[DFT-r2SCAN] La2H2Te2SeS (Pm, No. 6) (remark: doubtful: the cell and its end members may not have kept one structure): formation energy referenced to the Pm phases of LaHTeSe and LaHTeS = 17.89 meV per atom